| formula | symmetry | system | functional | remark | total spin moment per cell [μ_B] | largest atomic spin magnetic moment [μ_B] |
|---|---|---|---|---|---|---|
| orthorhombic LISe | Pna2₁, No. 33 | Li_In⁰, 32-atom simulation cell | r²SCAN | doubtful: the moment doesn't fit the electron count, so bands are partly filled on this k-mesh | 1.284 | 0.164 |
| cubic magnesium monoxide | Pm3̄n, No. 223 | Sb_Mg, on 1 of 12 sublattice sites | GGA-PBE | - | 1 | 0.207 |
| monoclinic GeSi₂N₄ | Pm, No. 6 | Vac_N⁰ (site 2 of 8), 28-atom simulation cell | LDA | - | 0.939 | 0.162 |
| rhombohedral NiFeSb | R3m, No. 160 | Ag_Ni, on 1 of 8 sublattice sites | GGA-PBEsol | doubtful | 0.018 | 2.946 |
| rutile cobalt difluoride | - | Vac_Co⁰, 24-atom simulation cell | RPBE | - | 23 | 2.950 |
| indium monoarsenide | - | In_As⁰, 32-atom simulation cell | r²SCAN | doubtful: the moment doesn't fit the electron count, so bands are partly filled on this k-mesh | 0.963 | 0.142 |
| rhombohedral Li₂NbBiO₆ | R3̄, No. 148 | Hf_Nb, on 1 of 4 sublattice sites | GGA-PBEsol | - | 0.963 | 0.061 |
| Pb2MgSeTe2 | P3m1 | In substituting for Pb (next to 6 Te), 1 in 8 | GGA-PBEsol | doubtful: the moment doesn't fit the electron count, so bands are partly filled on this k-mesh | 0.819 | 0.149 |